Computed values

Task: estimate the HSE06 result for Ag$_{\mathrm{Zn}}$-Li$_{\mathrm{Zn}}$ in ZnO (zinc oxide) (charge -1, spin 1/2, about Cs symmetry, nucleus: Zn with 4 O at 1.92 to 1.98 Å, 3.21 Å from the atom with the most spin, mean of 2 alike) (remark: the isotropic part lacks core polarization).
Answer: ⁶⁷Zn HFC tensor eigenvalue of least magnitude -6.56 MHz, principal component of A(⁶⁷Zn) with the second-largest absolute value -7.01 MHz and largest-magnitude principal value of the ⁶⁷Zn hyperfine tensor -8.39 MHz